{"formula": "BiSbSTe₂", "sg": "Cm, monoclinic", "xc": "DFT (PBEsol)", "remark": "doubtful: the gap is so narrow that the bands may be inverted", "hole conductivity effective mass (directional harmonic mean) [mₑ]": 0.174}
{"formula": "InGaZnO₄", "sg": "R3m, rhombohedral", "case": "[112̄0] axis strained uniaxially by -1%", "xc": "AM05", "remark": "doubtful", "hole conductivity effective mass (directional harmonic mean) [mₑ]": 1.032}
{"formula": "aktashite (Cu₆Hg₃As₄S₁₂)", "xc": "DFT (PBEsol)", "hole conductivity effective mass (directional harmonic mean) [mₑ]": 0.212}
{"formula": "HfSi₃O₈", "sg": "P2/m, monoclinic", "xc": "DFT (r2SCAN)", "hole conductivity effective mass (directional harmonic mean) [mₑ]": 1.603}
{"formula": "Hf₂SnSiO₈", "sg": "I4̄m2, tetragonal", "xc": "DFT (PBEsol)", "remark": "doubtful", "hole conductivity effective mass (directional harmonic mean) [mₑ]": 3.791}
{"formula": "Y₂InGaS₆", "sg": "P6̄m2, hexagonal", "xc": "DFT (PBEsol)", "hole conductivity effective mass (directional harmonic mean) [mₑ]": 0.611}
{"formula": "AlBP₂", "sg": "Pm, monoclinic", "case": "uniaxially strained by +1% along [001], zero transverse strain", "xc": "mBJ", "hole conductivity effective mass (directional harmonic mean) [mₑ]": 0.426}
{"formula": "Ga4Br7", "sg": "R-3m", "case": "-0.75% biaxial strain in the (0001) plane", "xc": "DFT (r2SCAN)", "hole conductivity effective mass (directional harmonic mean) [mₑ]": 2.453, "total energy per atom referenced to zero strain [meV atom⁻¹]": 0.529, "mean biaxial stress (tension positive) [GPa]": -0.276}